Simulation summary

GGA-PBE run on Na₃LiZn₂S₄ (#44) (remark: doubtful: it includes the strain energy of another functional's geometry) finished: formation energy from the elements = -0.9 eV/atom
r2SCAN+rVV10 run on AlSb, uniaxial [110] strain of -0.8% finished: strain-induced change in total energy = 0.513 meV atom⁻¹, uniaxial stress (tension positive) = -0.687 GPa
HSE run on Mg₂CuZnO₄ (#38) finished: largest atomic spin magnetic moment = 0.646 Bohr magnetons
GGA-PBEsol run on PdNi₃ (#65) finished: formation energy from the elements = 0.1 eV/atom